Computed values

According to SevenNet-l3i5 (machine-learned potential), LiTaO<sub>3</sub> (lithium tantalate) (R-3c) has a c<sub>44</sub> of 98.12 GPa, a VRH Poisson's ratio of 0.254, a polycrystalline P-wave velocity of 6.169 km s⁻¹, a polycrystalline shear wave velocity of 3.543 km s⁻¹ and a Debye temperature Θ<sub>D</sub> from the average sound velocity of 527.0 K. Experimentally, LiTaO3 (R3c) has a longitudinal speed of sound of 6.19 km/s, a transverse speed of sound of 3.6 km/s and a Debye temperature of 452 K (single crystal, diffraction). Experimentally, LiTaO3 (trigonal, R3c) has a Poisson's ratio of 0.207 (298 K, Hill average of single-crystal elastic constants).
According to r2SCAN+SOC, Au<sub>8</sub>Zn<sub>2</sub>Cd (C2/m) has a density of electronic states g(E) within roughly 0.4 eV on either side of the Fermi level of 0.255 states/eV per atom.
At the OFR2 level, BaAgPO4 (I-4) shows a strong-absorption onset (α = 10 μm⁻¹) of 5.460 eV, a spectral reflectance at 589 nm of 7.983 %, a n(589 nm) of 1.788, a k (589 nm) of 0.000, a n(193 nm) of 2.081 and a k (193 nm) of 0.707.
According to PET-OMat-S (machine-learned potential), HfTaC2 (R-3m) (-2% biaxial strain in the (10-10) plane) has a strain energy E<sub>s</sub> of 17.46 meV atom⁻¹ and an average in-plane stress (tensile positive) of -12.19 GPa.